Compound  Space group  Case  Method  Remark  Result
Zr6SiGe5  C2, no. 5  -  DFT-r2SCAN  -  Si–neighbour distance averaged over the 9 closest atoms 2.757 Å; Ge–neighbour distance averaged over the 9 closest atoms 2.784 Å
Hf4Pd  I4/mmm, no. 139  -  DFT-PBEsol  -  D(E) averaged from about 0.2 eV below to about 0.2 eV above EF 1.030 states/eV per atom
Hf2TiS2Se4  C2/m, no. 12  freestanding sheet, 2 layers  HSE06+D3  -  cleaving energy 0.27 J/m^2
KNaWO2F4  P4/nmm, no. 129  neutral O vacancy (VO) (site 1 of 2), 36-atom cell, from the pure elements  DFT-r2SCAN  -  formation enthalpy 3.82 eV
silver thioarsenate (Ag3AsS4)  Pmn21, no. 31  (100) surface, 3.9 Å film  DFT-PBEsol  -  CBM depth below vacuum 4.11 eV
Sc4WRu5  P4/mmm  (110) surface, 8.9 Å film  DFT-HSE06  doubtful: it includes the strain energy of another functional's geometry  E_surf 2.24 J/m^2
Fe3Co3PdNi9  Pm, no. 6  neutral Ni vacancy (VNi) (site 4 of 9), 32-atom cell, from the pure elements  DFT-r2SCAN  -  formation enthalpy 1.46 eV
(110) CoNiCu3Al5 surface  P4mm, no. 99  8.2 Å film  HSEsol  doubtful: it includes the strain energy of another functional's geometry  E_surf 1.57 J/m^2
BaCuSn2  Cmcm  (001) surface, 6.9 Å film  DFT (LDA)  doubtful: it includes the strain energy of another functional's geometry  E_surf 0.91 J/m^2
MgZrSb  I4/mmm, no. 139  -  HSE12s+SOC  -  calculated VBM–CBM gap 0.00 eV
Mg2TiIr5B2  P4/mbm, no. 127  C-on-B substitution (CB), 1 in 8  r2SCAN+SOC  -  D(E) averaged from about 0.4 eV below to about 0.4 eV above EF 0.187 states/eV per atom
CdZn4Se4Te  R3m, no. 160  -  PET-MAD-S 1.6 (machine-learned potential)  -  bulk modulus B0 54 GPa